PdAu (Fd-3m)
functional: MACE-MPA-0 (machine-learned potential)
E − E(R-3m ordering): -0.254 meV/atom

MgAl (Fd-3m)
functional: EAM (force field)
E − E(R-3m ordering): 0.236 meV/atom

CoFe (Pm-3m)
functional: RPBE
remark: doubtful: it includes the strain energy of another functional's geometry
E − E(R-3m ordering): -159.8 meV/atom

ScInN2 (P4/mmm)
functional: DFT (PBEsol)
E − E(R-3m ordering): 36.47 meV/atom

CoNiSi4 (Fd-3m)
functional: DFT (PBEsol)
remark: doubtful: it includes the strain energy of another functional's geometry
E − E(R-3m ordering): -0.027 meV/atom

ordered Ba0.5Sr0.5O (Imma), ordered variant in C2/m
functional: rigid-ion Morse (force field)
E − E(R-3m ordering): 14.90 meV/atom

MgZnO2 (Fd-3m)
functional: DFT (PBEsol)
E − E(R-3m ordering): 0.256 meV/atom

ordered Sc0.5Ga0.5N (Imma)
functional: PBE0
remark: doubtful: it includes the strain energy of another functional's geometry
E − E(R-3m ordering): 27.80 meV/atom